DFT-r2SCAN gives melt-quenched amorphous In2O3-Al2O3-MgO-ZnO (molar ratio 24.3:18.6:34.3:22.9) (remark: a learned potential made the glass) a static dielectric constant of 12.7.